Calculated properties

At the r2SCAN level, the Σ19 (532)[-111] symmetric tilt grain boundary in rock-salt MgO (remark: not checked against measurements) shows an ideal work of separation of 1.98 J/m^2.
At the transition-state theory on HSE06-D3(BJ)//r2SCAN+rVV10 level, the reaction O-H* + PH2(tBu) → O-PH2* + isobutane (PH2(tBu) = (tert-butyl)phosphine) on amorphous Al2O3 with 7.2 OH per nm² (1.11 nm² cell, gas at 10 Pa) (remark: r2SCAN+rVV10 missed its lab check on sticking probabilities; one patch of a glass that a learned potential made; other bonds change too; the slab has a lower form; with estimated vibrations) shows a log₁₀ of the net reaction rate per surface site (s⁻¹) at 150 °C, side reactions ignored of -23.3, a log₁₀ of the net reaction rate per surface site (s⁻¹) at 250 °C, side reactions ignored of -18.8, a log₁₀ of the net reaction rate per surface site (s⁻¹) at 350 °C, side reactions ignored of -15.8 and a log₁₀ of the net reaction rate per surface site (s⁻¹) at 450 °C, side reactions ignored of -13.5.
According to HSE06, a N atom occupying a C lattice site in 4H-silicon carbide (global-minimum configuration found for each charge state) (remark: not checked against measurements) has a lowest eigenvalue of the elastic dipole tensor in charge state +1, with the Fermi level at the VBM (positive for lattice expansion) of -7.3 eV, an intermediate principal component of the defect elastic dipole in charge state +1, Fermi energy at the valence-band maximum, positive for a defect that expands the host of -2.4 eV and a largest eigenvalue of the defect force-dipole tensor at charge +1, with the Fermi level at the valence band edge (positive when the defect expands the lattice) of -2.4 eV.
According to HSE06-D3(BJ)//r2SCAN+rVV10, the reaction Ru(chd)(CO)3 → Ru(chd)(CO)2* + CO (neutral ligand's displacement; chd = 1,3-cyclohexadiene) on hydroxylated m-HfO₂(1̄11), OH_t = 2.3 nm⁻² and OH_br = 2.3 nm⁻² (t = terminal, br = bridging) (1.31 nm² supercell) (remark: not checked against measurements) has an Ea (relative to the adsorbed state) of 1.37 eV, a TS energy vs. separated reactants of 0.34 eV, a reverse activation barrier measured from the adsorbed final state of 0.36 eV and an Ea,overall incl. desorption (largest energy increase from any state to a later one) of 1.37 eV.